Calculated properties

Compound & Space group & System & Theory & Remark & Result \\
\hline
barium fluorotitanate (BaTiF6) & - & film with its surfaces parallel to the (11-20) planes, about 7 Å thick, with Cl for the outermost F & HSE06 & - & calculated band gap 4.17 eV \\
Ca2MgAg4Al3 & #115 & - & PET-OMat-S (machine-learned potential) & - & ΔE_f -0.26 eV per atom \\
Rb6TaNbSe6Te2 & Cm & - & GGA-PBEsol & - & electron effective mass m* 1.05 m0 \\
(1 0 0) MgZn2Se3 surface & #119 & 8.1 Å film & r²SCAN & - & E_vac − E_CBM 3.50 eV \\
ZnCdSn2O6 & #146 & - & HSE06 & - & Debye temperature from elastic wave velocities 496.5 K \\
Ag2In5Sn & #8 & - & GGA-PBEsol & without LO-TO splitting & highest Γ-point phonon frequency 141 cm⁻¹ \\
(0 0 1) V2Pd5 surface & #15 & 10.4 Å film & TASK & doubtful & work function Φ 3.92 eV \\
TiGeTe6 & #12 & two-dimensional crystal, 2 layers & rVV10 & - & hole eff. mass (directional harmonic avg.) 0.155 m0 \\